Calculated properties

Formula & Symmetry & System & Method & Remark & Result \\
\hline
WSTe & - & Mo substituting for W (6-fold site) in a sheet, 1 in 12 & r2SCAN+D3(BJ) & - & IP 5.1 eV \\
BAl4PAs4 & Cm & - & LAK & - & computed band gap 1.0 eV \\
CaAg2GeF8 & Cmmm & (010) surface, 3.8 Å film & MS-B86bl & - & CBM depth below vacuum 3.7 eV \\
ordered YAgTe0.5S1.5 & Cm & - & r2SCAN & - & average volume per atom 24 Å^3/atom \\
V2W (10-10) & P-3m1 & 11.0 Å thick film & HSEsol & - & vacuum work function 4.0 eV \\
Rb3PtH5 & P4/mbm & Ga substituting for Pt, 1 in 4 & r2SCANh & - & computed largest eigenvalue gap in the neighborhood of the Fermi level 3.003 eV; computed occupied-unoccupied gap 0.459 eV; net spin magnetization integrated over the cell 1 Bohr magnetons; maximum site-projected spin moment 0.042 Bohr magnetons \\
Au5Ga2Ge2 & C2/m & - & r2SCAN & - & computed band gap 0.0 eV \\
Ca2Ag2CoO2S2 & I4/mmm & - & PBEsol & - & average volume per atom 15 Å^3/atom \\
Rh3Pt & I4/mmm & O_i[0], 32-atom host supercell, Pt-rich regime & HSE06 & doubtful: it includes the strain energy of another functional's geometry & defect formation energy 1.1 eV \\
Sn4SbP2 & R-3m & - & PBEsol & - & average volume per atom 25 Å^3/atom \\
Cs3Rb2AuBi2 (10-10) & R-3m & 5.5 Å thick film & r2SCAN & - & surface energy per unit area 0.2 J/m^2 \\
BaNi3 & P6_3/mmc & Y_Ba, sublattice concentration 1/8 & HSE06 & - & substitution energy -0.5 eV \\
Cu3AsS4 & P-43m & - & r2SCAN & - & DOS within ~0.4 eV of E_F 0.349 states/eV per atom \\
Mn5Si3-type Zr5Si3 & - & Ta_Zr (8-fold site), sublattice concentration 1/20 & r2SCAN & - & DOS within ~0.4 eV of E_F 0.481 states/eV per atom \\
HfNbNiGe2 & C2/m & Cu_Ni, sublattice concentration 1/6 & r2SCAN & - & DOS within ~0.4 eV of E_F 0.454 states/eV per atom \\
GdNbO4 & I41/a & (001) surface, 8.3 Å film & HSE06 & - & maximum site-projected spin moment 6.939 Bohr magnetons \\
HfPd6Zn5 & Cmmm & - & r2SCAN+SOC & - & DOS within ~0.4 eV of E_F 0.315 states/eV per atom \\
HfPdNiAl (11-20) & P-6m2 & 4.1 Å thick film & HSE06 & - & DOS within ~0.2 eV of E_F 0.574 states/eV per atom \\
Cu2CdGeS3Te & Cm & (010) surface, 11.9 Å film & HSE06 & - & computed minimum direct band gap 1.987 eV \\
Sc2Ag6As4O15N & Cm & - & optPBE-vdW & doubtful & computed largest eigenvalue gap in the neighborhood of the Fermi level 0.523 eV \\
ordered Cu2Sn0.5Si0.5SeTe2 & Cm & - & PBEsol+D3 & - & DOS within ~0.4 eV of E_F 0.262 states/eV per atom; energy of mixing ΔE_mix (reference states: Cu2SiSeTe2 and Cu2SnSeTe2, both in space group Cmc21) 2.728 meV per atom \\
ordered W0.2Mo0.8S2 & Cm & 2D sheet, 1 monolayer & r2SCAN+D3(BJ) & doubtful & m_h* (harmonic average over directions) 2.750 mₑ \\
ScTaRuIr & F-43m & neutral Ru-on-Sc antisite, 32-atom cell, from the pure elements & HSE06 & doubtful: it includes the strain energy of another functional's geometry & defect formation energy 1.2 eV \\
scheelite-type BaMoO4 & - & Pb_Mo, sublattice concentration 1/4 & r2SCAN+rVV10 & doubtful: it includes the strain energy of another functional's geometry & substitution energy 10.1 eV \\
YScAg4 (100) & Cmmm & 10.2 Å thick film & HSE06 & - & computed band gap 0.0 eV \\
YInI6 & C2 & 2D sheet, 1 monolayer & PET-OMAD-S+D3(BJ) (machine-learned potential) & - & E_f -1.2 eV/atom \\
Zr4GeP2 & P2_1/m & Zr_Ge[0], supercell size: 28 atoms, reference: pure elements & MS-PBEl & doubtful: it includes the strain energy of another functional's geometry & defect formation energy 3.6 eV \\
InAl2PAs2 & P3m1 & neutral Al vacancy (site 3 of 4), 48-atom cell, from the pure elements & r2SCAN & doubtful & defect formation energy 4.7 eV \\
La4Ni3Bi8 & P-4m2 & Pb_Bi (site 2 of 4), sublattice concentration 1/16 & PET-MAD-S 1.6 (machine-learned potential) & - & substitution energy 0.4 eV \\
Li2SO4 & Cmcm & Va_Li[0] (4-fold site), 42-atom supercell & PBEsol & doubtful & net spin magnetization integrated over the cell 0.252 Bohr magnetons; maximum site-projected spin moment 0.019 Bohr magnetons \\
ordered GeS0.2Se0.6Te0.2 & R3m & - & r2SCAN & - & average volume per atom 24 Å^3/atom \\
ordered Cd0.6Hg0.4Se0.4Te0.6 (010) & Cm & 9.0 Å thick film & HSEsol & - & IP 5.8 eV \\